[r²SCAN+rVV10] a single Cu adatom on monolayer WSe2 under 3% of biaxial tension: d_min(adatom–Se) at the lowest-energy adsorption site = 2.36 Å, height above the topmost atom of the clean surface at the most stable adsorption site = 1.24 Å, Bader charge at the most stable site = 0.26 e, adatom local spin magnetic moment, magnitude, by Hirshfeld analysis at the energetically most favorable site = 0.35 μB
[HSE06 ΔSCF on r²SCAN+rVV10 geometries] bare AlN(10-10), C atom (in C2H6N; bonded to 3 H and N; C-N 1.45 Å; one of 2 alike) of reacted Sn(NMe2)4 (split into C4H12N2Sn (on Al and N), C2H6N (on Al and N) and C2H6N (on Al)), coverage 0.59 per nm² (remark: not checked against measurements; other products may be lower): C 1s core-level shift relative to C bonded to 3 H and N in gas-phase Sn(NMe2)4 = -0.39 eV
[HSE06 hybrid DFT] interstitial H near the interfaces of Hf₀.₅Zr₀.₅O₂ on an interfacial SiO₂ layer on Si(001), 0.7 Å into the amorphous SiO2 from interface 2, the first interface of SiO2 with Hf0.5Zr0.5O2, bonded to 1 O at charge +1, bonded to 1 Hf + 1 Zr at charge -1 (remark: one site in one model; the H stays a proton, with its electrons on the stack's own atoms): total spin moment in charge state 0 = 1 μB, shortest bond length of the H atom, to O, charge state 0 = 0.975 Å, q_IAO(H), charge state 0 = 0.41 e, largest Hirshfeld-projected spin on any one atom, an Hf atom, charge state 0 = 0.41 μB
[r2SCAN meta-GGA] Y at the Σ7 (321)[-111] symmetric tilt grain boundary in bcc Mo, one solute atom per 0.93 nm² (remark: not checked against measurements): solute segregation energy at the fracture surface, lowest-energy site of both surfaces, relative to a substitutional site in bulk Mo (negative means attraction to the surface) = -3.17 eV
[r2SCAN meta-GGA] Ru-segregated Mo(110)/3C-SiC(111) coincidence interface, Si-terminated, substituting on the most compressed Mo site, one solute atom per 0.84 nm², matched at 6:5 surface cells, rotated by 19.5°, SiC strained by 2.3% and 0.2% (remark: not checked against measurements; an idealized interface, with no sites tried inside the SiC): energy change on moving the solute from a substitutional site in bulk Mo to the segregation site = -0.45 eV
[r2SCAN meta-GGA] theta-Al₂O₃, Ta at an interstitial site (Taᵢ), in the lowest form on its migration path (remark: a rival form or path lies close; the supercell may bias an open shell's anisotropy; not checked against measurements): lowest eigenvalue of the elastic dipole tensor in charge state +2, with the Fermi level at the VBM (positive for lattice expansion) = 22.6 eV, intermediate principal value of the elastic dipole tensor (positive = expansive) for charge state +2, Fermi level at the VBM = 28.1 eV, largest principal elastic dipole component, q = +2, Fermi level referenced to and set at the VBM (positive sign for lattice dilation) = 36.2 eV
[r²SCAN ΔSCF on r²SCAN+rVV10 geometries] fluorinated (001)-oriented m-HfO₂ slab with 7.6 bridge-bonded F atoms per nm², surface Hf atom (bonded to 4 O, 2 F and H, and to B of the adsorbate; 1.0 Å below the adsorbate-free surface's top heavy atom) beside reacted B2H6 (rearranged), coverage 0.95 per nm² (remark: its lab check passed, but had no case like this; one of several forms of this termination; the surface is metastable, as it has a lower form; other products may be lower; less sure for a transition metal in a compound): Hf 4f7/2 CLS relative to the substrate component = 0.51 eV, initial-state term of ΔE_B(Hf 4f7/2) relative to the substrate line = 0.31 eV, screening component of the substrate-referenced hafnium 4f7/2 binding-energy shift = 0.20 eV
[rev-vdW-DF2] pristine W(110), ordered monolayer of the phosphonic acid C11H23O3P (R-PO(OH)2 → RPO3H* + ½ H2, R = undec-10-enyl), 3.54 molecules per nm², 1 per cell: n(gauche) for the tail bonds = 0 per cell, average number of bonds formed with the substrate = 2 per molecule, average distance from the adsorbate's O to the surface W atoms it is bonded to = 2.15 Å
[ωB97M-V//r²SCAN+rVV10] 6-coordinate surface site on α-AlF₃(011̄2), reaction AlI3* → Al vacancy + AlI3(g) at a top Al atom (originally bonded to 6 F), 1.92 nm² cell (remark: not checked against measurements; a state may be metastable): ΔE_des of the etch product = 2.82 eV
[transition-state theory on r²SCAN+rVV10] Si(100)-(2×1), with one F on each dimer atom, etch step (*Si)SnF3 → *SiF + SnF2(g) (SnF2 leaving; once the site has reacted with 2 F2; Sn in place of the reacting Si atom), 1.18 nm² cell (remark: this method missed its lab check on barriers): log10 rate constant for passage through the transition state (s⁻¹, T = 25 °C) = 1.0, log10 rate constant for passage through the transition state (s⁻¹, T = 250 °C) = 6.0, log10 rate constant for passage through the transition state (s⁻¹, T = 600 °C) = 8.8
[r²SCAN+rVV10] isolated Co adatom on 2 ML of pseudomorphic Ru on Rh(111) (remark: this method missed its lab check on metal adatoms; the slab's magnetism may be an artefact; the added element's arrangement is assumed): E_ad, free-atom reference (negative for exothermic adsorption) = -3.888 eV
[r2SCAN meta-GGA] cubic zirconium nitride (ZrN) (space group No. 225), vacancy-assisted Hf migration, on Zr's site, paired with a vacancy of Zr: Q_B(Hf, TS) from Bader charge analysis = 2.10 e, transition-state hafnium magnetic moment = 0 μB, relaxation volume at the saddle point = 4.0 Å3, shortest Hf-N interatomic distance at the saddle point = 2.00 Å
[HSE06 hybrid DFT] beta-Si3N4 (space group P63/m), Ge on Si's site next to Ge on Si's site, charge -1, spin 1/2, about C1 symmetry, nucleus: N with 2 Si at 1.65 to 1.68 Å and 1 Ge at 1.91 Å, 1.91 Å from the atom with the most spin (remark: this charge is never the stable one): spin-up minus spin-down p occupation in the atom's PAW sphere = 0.090 electrons
[PBEsol ΔSCF on r²SCAN+rVV10 geometries] uncovered (111) face of CoSi₂ with a terminal silicon–cobalt–silicon trilayer, Br atom (bonded to Si and Co of the surface) of reacted TiBr4 (split into Br3Ti (on Co and Si) and Br (on Co and Si)), coverage 0.91 per nm² (remark: its lab check passed, but had no case like this; other products may be lower): Br 3d5/2 binding energy (referenced to the Fermi level, calibrated to one measured line) = 69.21 eV
[transition-state theory on HSE06//r²SCAN+rVV10 with r²SCAN+rVV10's prefactor] isolated Mg adatom on H-terminated Ge(100)-(2×1) (one H per dimer atom) (remark: the same calculation in r2SCAN+rVV10 missed its lab check on barriers): single-path hopping rate in the most favorable direction at 25 °C = 1e+11 s⁻¹
[rev-vdW-DF2] H₂(ads) → 2 H(ads) on Al/Ni-terminated NiAl(110), I precoverage 7.5 nm⁻², 0.94 nm² cell (remark: getting through the layer probably has a higher barrier): r‡(H–H), breaking bond = 1.29 Å, absolute value of the transition-state imaginary frequency, frozen slab = 790 cm-1, transition-state net Bader charge of the adsorbate = -0.32 e, ΔE_ZPE‡ for the forward reaction = 0.01 eV
[HSE06 hybrid DFT] zinc blende Si₀.₅Ge₀.₅, substitutional Nb on the Si site (Nb(Si)), an ordered alloy, charge 0, spin 1/2, about D2d symmetry, nucleus: Nb with 4 Ge at 2.54 Å, part of the defect and with the most spin: site spin magnetisation (Voronoi-cell integration) = 0.905 electrons, s-projected spin magnetization within the atom's PAW sphere = 0.010 electrons, spin-up minus spin-down p occupation in the atom's PAW sphere = 0.002 electrons, d-projected spin magnetization within the atom's PAW sphere = 0.719 electrons
[ωB97M-V/SMD//B3LYP-D4] cleavage of the Si-C bond of SiF₃-CH₂Cl by water in aqueous solution, with SiF₃-CH₂Cl as a cluster model of a low-k film as made or after a plasma, 3 further explicit waters, in pure water, associative path (remark: this method missed its lab check): Gibbs energy of activation at 25 °C taken as the largest increase from the reactants or any preceding minimum = 134.8 kJ/mol, per-bond log10 TST rate (rate in s⁻¹) in water alone at T = 25 °C = -10.8
[r²SCAN with a full core hole] a-InGaZnO (In:Ga:Zn = 1:2:1), O atom (neighbours Ga at 1.80 Å (which has 4 O), Ga at 1.83 Å (4 O), Zn at 1.94 Å (4 O)), defect-free, quenched sample 5, 1 eV broadening, energy scale calibrated to ZnO's measured peak (remark: not checked against measurements; a learned potential made the glass): O K-edge σ_abs at peak 1 of 2 = 1.11 Mb, X-ray absorption cross-section σ at the 2nd of 2 O K-edge peaks = 0.54 Mb
[harmonic transition-state theory on optB88-vdW//rev-vdW-DF2] decomposition of adsorbed COOH to adsorbed CO and adsorbed OH on Si/Ti-terminated Ti₅Si₃(0001) (remark: the same calculation in rev-vdW-DF2 missed its lab check on barriers; the program warned about an electronic state): log10 of the forward rate constant in s⁻¹ at 200 °C = 12.1, log10 of the forward rate constant in s⁻¹ at 300 °C = 12.2, log10 of the forward rate constant in s⁻¹ at 400 °C = 12.3, log10 of the reverse rate constant in s⁻¹ at 300 °C, per site at unit coverages = -7.9
[HSE06 ΔSCF] amorphous SiO2 on amorphous InGaZnO4 (model 2), O atom (bonded to 1 H at 0.97 Å, 1 Si at 1.69 Å and 1 In at 2.25 Å; bonded to the added H; 0.8 Å into the amorphous SiO2 from the interface) at N on O's site with added H (charge +5; spin moment 1 μB; 0.9 Å into the amorphous InGaZnO4 from the interface) in a stack (remark: atoms' shifts narrowly missed their lab check; one small model of the interface; the mean of any spin-split line; includes a wider rearrangement of the stack; an unsure alignment; atoms move off their sites; includes this model's interface dipole): O 1s chemical shift from the average binding energy in the bulk-like region of the amorphous InGaZnO₄ in the absence of the defect = 4.19 eV
[r2SCAN meta-GGA] cubic ordered In₀.₂₅Al₀.₇₅As (space group No. 215), substitutional Ti on the In site (Ti(In)), an ordered alloy: Bader charge of the Ti atom in charge state +1 = 1.58 e, Bader charge of the Ti atom in charge state 0 = 1.47 e, Bader charge of the Ti atom in charge state -1 = 1.26 e
[r²SCAN with HSE06 band edges] tetragonal zinc tin oxide (Zn₂SnO₄) (space group No. 91), substitutional B on the O site (B(O)), on the 8d site with 2 Zn + 2 Sn neighbours at a mean 2.11 Å, with the pure elements as reservoirs (remark: a lower state may be missing; not checked against measurements): formation energy ΔE_f with the Fermi level at the center of the bandgap = 1.50 eV, equilibrium charge state for a mid-gap Fermi level = 3 e
[HSE06 hybrid DFT] near-interface Ge vacancy in GeO₂/Ge(001), 0.1 Å into the amorphous GeO2 from interface 2, at a site bonded to 1 Ge + 3 O (remark: one site in one model; the defect moves or rebonds away from this site; includes a wider rearrangement of the stack; this method missed its lab check): U_eff = E(q+1) + E(q−1) − 2E(q) at q = -1 = -1.72 eV
[LAK on r²SCAN geometries] indium zinc oxide (amorphous, 2 In per 1 Zn), O atom (bonded to 4 In at 2.11 to 2.40 Å), defect-free, quenched sample 5 (remark: such values missed their lab check; a learned potential made the glass): ¹⁷O quadrupole coupling constant (C_Q) = 2.76 MHz
[optB88-vdW on rev-vdW-DF2 geometries] bare rutile TiO2(110), ordered monolayer of the phosphonic acid C12H24F3O3P (R-PO(OH)2 → RPO3H* + H*, R = 12,12,12-trifluorododecyl, H* on a surface anion), 3.49 molecules per nm², 2 per cell (remark: this kind of calculation missed its lab check; sensitive to the slab's thickness; such changes were mostly too negative; protons moved, so the layer isn't quite the equation's product): work function shift relative to the uncoated surface, from the vacuum potential step in the absence of band bending = -0.52 eV
[harmonic transition-state theory on r²SCAN+rVV10//rev-vdW-DF2] H transfer to the surface (SiH₃Cl* → SiH₂Cl* + H*) on the Si-terminated (112) slab of tetragonal MoSi₂ with a preadsorbed Cl layer of 8.1 atoms nm⁻², 1.24 nm² cell (remark: the same calculation in rev-vdW-DF2 missed its lab check on clean surfaces' barriers; the surface itself rearranges; the layer has a lower arrangement that the search missed; the layer rearranges into a higher form than its reference, and a lower one may exist; may include a further rebuilding of the surface): log10 of the forward rate constant in s⁻¹ at 200 °C = -6.2, log10 of the forward rate constant in s⁻¹ at 300 °C = -3.0, log10 of the forward rate constant in s⁻¹ at 400 °C = -0.7
[dielectric-dependent range-separated hybrid r²SCAN] P_S in free-standing monolayer 2H-MoS₂ under 2% biaxial compressive strain (remark: a charge is only barely stable): thermodynamically stable charge state with the Fermi level at mid-gap = -1 e, largest stable q (signed) = 1 e, lowest thermodynamically stable charge state = -1 e
[DD-RSH-CAM] GaAl7N8 (space group Cm), B on Al's site, an ordered alloy, on the 4b site with 4 N neighbours at a mean 1.89 Å: PL band width W(300 K) for electron capture by the +1 state = 0.73 eV
[PBE0-D3(BJ)/SMD//B3LYP-D4] the aqueous cleavage of the In-N bond of In(OH)2(H2O)-NH2 (a cluster model of InN) by acid hydrolysis with H3O⁺, 3 further explicit waters, etchant at 1 mol/L, hydrolysis (remark: this method missed its lab check; the change with temperature is unreliable; the metal has fewer neighbors than in many solids, so may react far more easily than its film; the metal may hold too few waters; ωB97M-V's barriers on metals are below measured ones): decadic logarithm of the Eyring–Polanyi rate per bond in s⁻¹ at 80 °C with etchant at 1 mol dm⁻³ = 4.6, decadic logarithm of the Eyring–Polanyi rate per bond in s⁻¹ at 160 °C with etchant at 1 mol dm⁻³ = 6.2
[ωB97M-V/SMD//B3LYP-D4] fourth transition state (TS4) of OH⁻ attack on the Si-N bond of the silicon nitride model cluster SiF₃-NHSiH₃ in water, 4 further explicit waters, etchant at 1 mol/L, associative path; at this point: Si-N breaks: Wiberg bond index of the Si–N bond to the leaving group = 0.25, IAO charge on the central Si atom = 1.98 e, partial charge on the leaving nitrogen from intrinsic atomic orbital analysis = -0.96 e
[r²SCAN-D4//ωB97X-D3(BJ)] gas-phase protolysis Ru(CH3)Cp(CO)2 + HBr → RuCpBr(CO)2 + CH4 (remark: the same calculation in ωB97M-V missed its lab check on transition metals' reaction enthalpies): molar reaction enthalpy Δ_rH at T = 298 K = -120.5 kJ/mol